formula; system; functional; remark; IR band intensity per simulation cell (electric field along the surface normal) [km/mol]
amorphous SiO2 with 4.1 OH per nm²; "band of the twist of CH2 bonded to C and N (mixed with the wag of CH2 bonded to C and N; one mode per cell) at the reacting site after the step (O)2Hf(NEtMe)2* + H2O → (O)2Hf(NEtMe)(OH)* + HNEtMe (earlier: Hf(NEtMe)4 binds at O-H and loses NEtMe as HNEtMe, then the grafted group loses NEtMe as HNEtMe to another O-H), 1.5 nm² cell"; rev-vdW-DF2; "not checked against measurements; one small patch, and a learned potential made the glass; the product may have lower forms"; 2.4